W in an interstitial position (W_i) in cubic GaAs (charge +3, spin 3/2, about Td symmetry, nucleus: As with 4 Ga at 2.45 to 2.47 Å, 6.33 Å from the atom with the most spin, mean of 24 alike) was studied in HSE (remark: the isotropic part lacks core polarization; in a test radical the isotropic part was over 25% off the all-electron value), where its isotropic hyperfine coupling to arsenic-75 equals 0.40 MHz and its ⁷⁵As dipolar hyperfine coupling A_dip (A∥ = A_iso + 2A_dip) equals 0.31 MHz.